{"formula": "Y in place of Hf paired with a vacancy of O at the head-to-tail 90° domain wall on (011) in polar orthorhombic (Pca21) Hf0.5Zr0.5O2", "case": "a twin that exchanges b and c, by the operation (a,c,b), cations ordered in planes that alternate along a, charge +1, defect at (0, 0, 0) and (0.25, -0.25, -0.25) of the non-polar parent's cell, 3-fold O site, one defect per 75 Å² of wall, wall moving with oxygen staying in its cation tetrahedron", "xc": "LDA on r2SCAN+rVV10 geometries", "remark": "not checked against measurements", "pristine-wall migration barrier for the same area of wall [eV]": 0.088}
{"formula": "Sc in place of Ga paired with a vacancy of N at the 180° domain wall on (21-30) in wurtzite GaN", "case": "an IDB* with a kink every 2½ cells, whose step moves those kinks, charge +1, defect at (0.333, 0.667, 0) and (0.333, 0.667, -0.5) of the non-polar parent's cell, one defect per 87 Å² of wall", "xc": "LDA on r2SCAN+rVV10 geometries", "remark": "not checked against measurements", "pristine-wall migration barrier for the same area of wall [eV]": 1.146}
{"formula": "(21-30) 180° domain wall decorated with a nitrogen vacancy in wurtzite AlN", "case": "stepped IDB* (a kink each 2½ cells), propagating through movement of those kinks, net defect charge +1, one defect in each 82 Å² of wall", "xc": "LDA on r2SCAN+rVV10 geometries", "remark": "not checked against measurements", "pristine-wall migration barrier for the same area of wall [eV]": 0.976}
{"formula": "Al on the Hf sublattice paired with a missing O atom at the 180° ferroelectric domain wall on (010) in polar orthorhombic (Pca2₁) Hf0.5Zr0.5O2", "case": "tetragonal motif retained, polar layers lined up, [001] layered cation order, net defect charge +1 e, frac. coords (0, 0, 0) and (0.25, -0.25, -0.25) in the nonpolar parent, O site (CN 3), 53 Å² of DW per defect, DW migration via O displacement within its own cation tetrahedron", "xc": "HSE06 on r2SCAN+rVV10 geometries", "remark": "not checked against measurements", "pristine-wall migration barrier for the same area of wall [eV]": 0.145}
{"formula": "vacancy of O at the 180° domain wall on (11-20) in R3c LiNbO3", "case": "Y wall, defect charged +2, at (0.25, 0.625, 0.875) of the rhombohedral cell of the unpolarized parent, 82 Å² of wall for each defect", "xc": "r2SCAN on r2SCAN+rVV10 geometries", "remark": "not checked against measurements", "pristine-wall migration barrier for the same area of wall [eV]": 0.214}
{"formula": "Ti-site Fe dopant–oxygen vacancy complex at the 180° (100) domain wall in tetragonal PbTiO3", "case": "a and b axes locked to SrTiO3, migration of a wall held planar, one defect pair per 65 Å² of wall, overall charge +1, nonpolar parent-cell positions (0.5, 0.5, 0.5) and (0, 0.5, 0.5)", "xc": "HSE06 on r2SCAN+rVV10 geometries", "remark": "not checked against measurements; may not be converged with the cell's length", "pristine-wall migration barrier for the same area of wall [eV]": 0.402}
{"formula": "Mg_Ga at the 180° (10-10) domain wall in wurtzite GaN", "case": "zigzag IDB* wall, defect charge q = -1, A_wall = 99 Å² per defect, flat-wall switching path", "xc": "LDA on r2SCAN+rVV10 geometries", "remark": "not checked against measurements", "pristine-wall migration barrier for the same area of wall [eV]": 3.459}
{"formula": "interstitial O at the 180° domain wall on (010) in polar orthorhombic (Pca21) Hf0.5Zr0.5O2", "case": "wall preserving the tetragonal pattern and polar-layer registry, alternating cation layers stacked along c, defect of charge -2 at (0, 0, 0.5) in the nonpolar parent cell, one per 53 Å² of wall, oxygen shifting only within its metal tetrahedron as the wall advances", "xc": "r2SCAN+rVV10", "remark": "not checked against measurements", "pristine-wall migration barrier for the same area of wall [eV]": 0.141}
{"formula": "N dopant on the O site at the 180° (010) domain wall in orthorhombic Pca2_1 HfO2", "case": "with the tetragonal pattern reversed and the polar layers in register, which is locally Pbca, at +1% biaxial strain across the polar axis, charge -1, defect at (0.25, 0.75, 0.25) of the non-polar parent's cell, 3-fold O site, one defect per 53 Å² of wall, wall moving with oxygen crossing the cation plane", "xc": "PBEsol on r2SCAN+rVV10 geometries", "remark": "not checked against measurements", "pristine-wall migration barrier for the same area of wall [eV]": 0.836}
{"formula": "La on the Hf sublattice paired with a missing O atom at the 180° ferroelectric domain wall on (010) in polar orthorhombic (Pca2₁) HfO2", "case": "wall: locally Pbca with tetragonal pattern reversed and polar layers in register, charge: +1, defect positions: (0, 0, 0) and (-0.25, -0.25, -0.25) in nonpolar parent cell, site: O (CN 3), wall area per complex: 53 Å², wall motion: O crosses cation plane", "xc": "r2SCAN+rVV10", "remark": "not checked against measurements", "pristine-wall migration barrier for the same area of wall [eV]": 0.826}
{"formula": "N in place of O at the 180° domain wall on (010) in polar orthorhombic (Pca21) Hf0.5Zr0.5O2", "case": "with the tetragonal pattern kept and the polar layers in register, cations ordered in planes that alternate along c, charge -1, defect at (0.25, 0.75, 0.25) of the non-polar parent's cell, 3-fold O site, one defect per 53 Å² of wall, wall moving with oxygen staying in its cation tetrahedron", "xc": "r2SCAN on r2SCAN+rVV10 geometries", "remark": "not checked against measurements", "pristine-wall migration barrier for the same area of wall [eV]": 0.158}
{"formula": "Mg_Al at the 180° (21-30) domain wall in wurtzite AlN", "case": "charge state -1, one defect per 83 Å² of an IDB* kinked every 2½ cells, wall step displacing the kinks, +4% biaxial strain perpendicular to the polarization", "xc": "LDA on r2SCAN+rVV10 geometries", "remark": "not checked against measurements", "pristine-wall migration barrier for the same area of wall [eV]": 0.598}